DFT results

According to HSE06, Y8IrSi15 [P-6m2] has a density of states within about 0.4 eV of the Fermi energy of 0.350 states/eV per atom.

At the MS-PBEl level, Co_Al in G-phase MnAl12 (4.17% Co) shows a density of states within about 0.4 eV of the Fermi energy of 0.439 states/eV per atom.